Compound & Space group & System & Method & Remark & Result \\
\hline
Ag1 Cd1 Cu1 S3 Se1 Sn1 & P1 & - & DFT-r2SCAN & - & conduction-band effective mass 0.07 mₑ \\
Al3 As1 Ga5 N7 & P3m1 & - & MACE-MPA-0 (machine-learned potential) & - & elastic tensor component C$_{44}$ 54.95 GPa; Poisson's ratio (Hill) 0.279; empirically predicted hardness H$_{V}$ 10.36 GPa; polycrystalline longitudinal sound velocity 6.686 km/s; transverse wave speed c$_{T}$ in a polycrystalline solid 3.700 km/s; θ$_{D}$ from elastic constants 529.2 K \\
ordered BaS$_{0.5}$Te$_{0.5}$ & R3m & - & DFT-r2SCAN & - & D$_{calc}$ 4.718 g/cm^3; average nearest-neighbor distance 3.310 Å; length of lattice vector a 4.659 Å; c lattice constant 24.39 Å; min. NN distance for Ba 3.241 Å \\
VFeSb & P63/mmc & - & HSE12 & doubtful & V/N 18.0 A^3/atom \\
Hf1 Nb1 O6 Y1 & P$\bar{3}$1c & - & vdW-DF3-opt1 & without LO-TO splitting & ω$_{max}$(Γ) 716 cm⁻¹ \\
Ga1 La2 Y1 & P4/mmm & - & DFT-r2SCAN & - & average electron speed at the Fermi level 3.217 10⁵ m/s; intraband plasma frequency ω$_{p}$ (isotropic average) 3.511 eV; basal-plane Drude plasma energy ħω_p 3.586 eV; intraband plasma frequency ω$_{p}$ (E ∥ c) 3.356 eV; ρ$_{0λ}$ averaged over transport directions 15.81 10⁻¹⁶ Ω m²; basal-plane ρλ 15.70 10⁻¹⁶ Ω m² \\
Ba4 Cl5 Sb1 & Immm & - & PET-OMat-S (machine-learned potential) & - & Hill-averaged shear modulus G$_{H}$ 11.10 GPa; Hill Young's modulus E$_{H}$ 28.58 GPa; Γ-point frequency of the computational cell's topmost phonon branch 170.1 cm⁻¹; Poisson's ratio (Hill) 0.288; polycrystalline longitudinal sound velocity 3.224 km/s; transverse wave speed c$_{T}$ in a polycrystalline solid 1.760 km/s \\
Nb2Mo3N5 & P-6m2 & on the lattice of W2Mo3N5 & DFT-r2SCAN & - & density of electronic states g(E) within roughly 0.2 eV on either side of the Fermi level 0.370 states/eV per atom \\